Simulation summary

- La2BiAs in P4/mmm, at 2 GPa: AM05 electronic DOS in a window of about ±0.2 eV centered on the Fermi energy 0.124 states/eV per atom